| Formula | System | Functional | Remark | Chain tilt with respect to the substrate normal [deg] |
|---|---|---|---|---|
| bare Ag(111) substrate | ordered monolayer of the sulfonic acid C8H18O3S (R-SO3H → RSO3* + ½ H2, R = octyl), areal density 3.47 nm⁻², 1-molecule supercell | rev-vdW-DF2 | this kind of calculation missed its lab check; such tilts were far too large | 53 |